First-principles data

We ran PBEsol on ordered ZrSi0.5Ge0.5O4 (I-4m2) ((110)-plane biaxial strain: +1%) and found that its static relative permittivity is 14.8.

When KScTe2 (R-3m) is calculated with r2SCAN, the static relative permittivity is 14.1.

We ran PBEsol on SrGaPO (P3m1) and found that its static relative permittivity is 13.0.

We ran r2SCAN on CaIn2TiO6 (R3) (at 6 GPa) and found that its static relative permittivity is 15.4.

We ran PBEsol on barium calcium tungstate (C2/m) (+1% [001] uniaxial strain) and found that its static relative permittivity is 27.8.

We ran PBEsol on In2NbVO8 (P2) and found that its static relative permittivity is 25.1.

We ran r2SCAN on ordered Cs0.5K0.5AgO2 (C2) ((001)-plane biaxial strain: -1%) and found that its static relative permittivity is 6.6.

When ordered Cd0.25Zn0.75S0.5Se0.5 (R3m) is calculated with r2SCAN (remark: doubtful), the static relative permittivity is 9.4.